Computed values

La2MgBi [P4/mmm, tetragonal] by r2SCAN+rVV10 => small-sphere absorption in water over the 400–700 nm range 15 μm²/μm³, small-sphere absorption in water over the 700–1350 nm range 4.1 μm²/μm³
α-Ta by r2SCAN => small-sphere absorption in water over the 400–700 nm range 19 μm²/μm³, small-sphere absorption in water over the 700–1350 nm range 3.6 μm²/μm³
Hg5Te4S [R3m, rhombohedral] by r2SCAN+rVV10 => small-sphere absorption in water over the 400–700 nm range 13 μm²/μm³, small-sphere absorption in water over the 700–1350 nm range 2.7 μm²/μm³
Ca2LaPd4Ga2 [C2/m] by r2SCAN => small-sphere absorption in water over the 400–700 nm range 26 μm²/μm³, small-sphere absorption in water over the 700–1350 nm range 5.8 μm²/μm³
Ca2PtAl3 [R-3m, rhombohedral] by r2SCAN => small-sphere absorption in water over the 400–700 nm range 29 μm²/μm³, small-sphere absorption in water over the 700–1350 nm range 4.3 μm²/μm³
Ti2P [Pnma] by r2SCAN => small-sphere absorption in water over the 400–700 nm range 14 μm²/μm³, small-sphere absorption in water over the 700–1350 nm range 5.0 μm²/μm³
La4CoZn [F-43m, cubic] by r2SCAN => small-sphere absorption in water over the 400–700 nm range 15 μm²/μm³, small-sphere absorption in water over the 700–1350 nm range 3.3 μm²/μm³
Ca6In5Al [Cmmm, orthorhombic] by r2SCAN => small-sphere absorption in water over the 400–700 nm range 22 μm²/μm³, small-sphere absorption in water over the 700–1350 nm range 6.4 μm²/μm³
Ca2MgAl [P4/mmm, tetragonal] by r2SCAN => small-sphere absorption in water over the 400–700 nm range 21 μm²/μm³, small-sphere absorption in water over the 700–1350 nm range 9.4 μm²/μm³
MgPdPt4As [P4/mmm] by r2SCAN => small-sphere absorption in water over the 400–700 nm range 12 μm²/μm³, small-sphere absorption in water over the 700–1350 nm range 3.5 μm²/μm³
Mg3Rh2Ga3 [Cmcm] by r2SCAN => small-sphere absorption in water over the 400–700 nm range 16 μm²/μm³, small-sphere absorption in water over the 700–1350 nm range 4.8 μm²/μm³
Sc2Zr3TaN6 [C2/m, monoclinic] by r2SCAN => small-sphere absorption in water over the 400–700 nm range 60 μm²/μm³, small-sphere absorption in water over the 700–1350 nm range 1.4 μm²/μm³